Simulation summary

Calculations on CoNiSi in Pnma with PBEsol+DMFT at 600 K with a fixed double counting yield a smaller of the magnetic-ion shares of the valence and conduction band edge states in DMFT, taken as 0 when no gap exists or a wide band sets it of 0.00 %. With r2SCAN+U, we obtain for O<sub>9</sub>V<sub>5</sub> in P1 a ρ of 4.67 g/cm^3 and an energy above the lowest-energy combination of other phases of -1 meV/atom. With DFT-r2SCAN, we obtain for the (110) surface plane of Au<sub>5</sub>Sc<sub>3</sub> in P4/mmm a work function of 4.13 eV. Calculations on In<sub>2</sub>N<sub>3</sub>Ti<sub>5</sub> in R-3m with DFT-r2SCAN yield a magnetization M of 0.00 μ_B/atom. Calculations on the (111) surface plane of B<sub>6</sub>Nb<sub>2</sub>Ta<sub>3</sub> in Cmmm with DFT-r2SCAN yield an E<sub>surf</sub> of 3.04 J/m2. With r2SCAN+rVV10, we obtain for SrFeC in P4/nmm a largest atomic magnetic moment of 1.50 μ_B, a magnetization of 0.00 T, an absolute spin polarisation at the Fermi level of 0.00 % and an energy gain of the FM state over the most stable alternative spin configuration of -53 meV per magnetic atom. With r2SCAN+rVV10, we obtain for AsS<sub>4</sub>Sc in P-1 a ρ of 3.02 g/cm^3, an energy above the lowest-energy combination of other phases of 99 meV/atom and a cohesive energy (E<sub>coh</sub>) of 4.16 eV atom⁻¹. With DFT-r2SCAN, we obtain for La<sub>4</sub>Li<sub>8</sub>Nb<sub>7</sub>O<sub>28</sub>Ti in Pm a compression modulus of 124 GPa. With DFT-r2SCAN, we obtain for Cl<sub>3</sub>LiPb in Cmcm a compression modulus of 35 GPa. With DFT-r2SCAN, we obtain for Fe<sub>3</sub>MnZr<sub>2</sub> in P6<sub>3</sub>/mmc a cell volume per atom of 15.3 A^3/atom. Calculations on Sr<sub>2</sub>P<sub>4</sub>O<sub>12</sub>·6H<sub>2</sub>O in P-1 with r2SCAN+rVV10 yield a G of 23 GPa and a tensile modulus of 59 GPa. With DFT-r2SCAN, we obtain for F<sub>5</sub>NaSn in C2/c a magnetization M of 0.00 μ_B/atom. Calculations on the (111) surface plane of SiTaTi in Fmmm with DFT-r2SCAN yield an E<sub>surf</sub> of 2.42 J/m2. Calculations on F<sub>5</sub>InMg in C2/c with the RPA on the volume (on r2SCAN's orbitals) yield a volume in the random-phase approximation of 12.99 A^3/atom. Calculations on Ag<sub>6</sub>Ga<sub>5</sub> in Cm (reaction: emptying_Ga) with the RPA on a reaction (on r2SCAN's orbitals, with some energies from r2SCAN) (remark: from its rivals) yield a mean energy to give off all its Ga as a solid by the RPA of 0.07 eV per Ga atom. Calculations on the (104) surface plane of Al<sub>4</sub>FeMn<sub>3</sub> in P4/mmm with DFT-r2SCAN yield an E<sub>surf</sub> of 1.56 J/m2. Calculations on SSeTl in C2 with r2SCAN+rVV10 yield a ρ of 6.49 g/cm^3, an energy above the lowest-energy combination of other phases of 37 meV/atom and a cohesive energy (E<sub>coh</sub>) of 2.90 eV atom⁻¹. Calculations on Fe<sub>3</sub>NiSi in R-3m (u: 6.3, double counting: fixed, bands: r2scan, kelvin: 600) with r2SCAN+DMFT at 600 K with U = 6.3 eV and a fixed double counting, paramagnetic yield a gap in the paramagnetic DMFT spectral function of 0.0 eV, a max. long-lived local moment m<sub>z</sub> (DMFT, PM phase) of 2.29 μ_B and a largest DMFT instantaneous local moment m<sub>inst</sub> along the spin quantisation axis of 2.58 μ_B. With QSGW, we obtain for Cd2Si2As3P in C2 a theoretical VBM–CBM gap of 2.02 eV. With OFR2, we obtain for AlAu<sub>2</sub>Ti in Fm-3m a ρ of 11.98 g/cm^3 and a total density of states (TDOS) at E<sub>F</sub> of 0.46 per eV per atom. Calculations on PdTe<sub>2</sub>Th in P3m1 with rev-vdW-DF2 yield an E<sub>form</sub> of -0.94 eV atom⁻¹. Calculations on Rb2Mg3H8 in C2/m with DFT-r2SCAN yield a ρ of 2.07 g/cm^3, an energy above the lowest-energy combination of other phases of 30 meV/atom and a cohesive energy (E<sub>coh</sub>) of 2.24 eV atom⁻¹. Calculations on the (112) surface plane of cooperite (platinum(II) sulfide) with DFT-r2SCAN yield an E<sub>surf</sub> of 1.13 J/m2. With DFT-r2SCAN, we obtain for rhombohedral chromium(III) sulfide (remark: the magnetic order is undecided) a magnetization M of 0.00 μ_B/atom.